DFT results

WC gives ordered Mg0.5Cd0.25Zn0.25O (010) in Cm, No. 8 (film thickness 8.4 Å) (remark: doubtful: it includes the strain energy of another functional's geometry) a surface energy per unit area of 1.24 J/m2.